First-principles data

r²SCAN predicts that an added argon atom in amorphous TiN (in one cell, at the most stable site, with nearby atoms Ti 2.68, Ti 2.71, N 2.76, N 2.77, Ti 2.82, Ti 2.89, N 2.93, N 2.94, N 3.06, N 3.07, Ti 3.23, Ti 3.36, Ti 3.37 Å away, without zero-point energy) (remark: not checked against measurements; a site's energy may be too low, if the glass itself settled; a most stable site has a host atom moved to another place, and a lower one may have been missed; a learned potential made the glass) has a dissolution energy at the most stable site per atom, from Ar gas of 2.66 eV.
PBEsol on rescaled r2SCAN geometries gives an added fluorine atom in amorphous Al₆₀Ti₄₀ (in one cell, at the most stable site, with nearby atoms Ti 2.05, Ti 2.05, Ti 2.08, Ti 2.12 Å away, without zero-point energy) (remark: not checked against measurements; a learned potential made the glass) an E_sol (most stable site, per atom, vs. F₂ gas) of -3.49 eV.
PBEsol on rescaled r2SCAN geometries gives an added helium atom in amorphous Ti₃₅Si₂₂N₄₃ (in one cell, at the most stable site, with nearby atoms N 2.47, Ti 2.49, N 2.58, N 2.60, N 2.66, Si 2.69, Si 2.75, N 2.76, N 2.76, Si 2.78, Ti 2.90, Ti 2.97, Ti 3.10, Ti 3.14 Å away, without zero-point energy) (remark: not checked against measurements; a learned potential made the glass) a dissolution energy at the most stable site per atom, from He gas of 0.50 eV.
r²SCAN predicts that an added chlorine atom in amorphous Ti₃₇Al₂₇C₃₆ (in one cell, at the most stable site, with nearby atoms Ti 2.46, Ti 2.54, Ti 2.57, Ti 2.75, Ti 2.95 Å away, without zero-point energy) (remark: not checked against measurements; a site's energy may be too low, if the glass itself settled; a most stable site has a host atom moved to another place, and a lower one may have been missed; a learned potential made the glass) has an E_sol (most stable site, per atom, vs. Cl₂ gas) of -0.61 eV.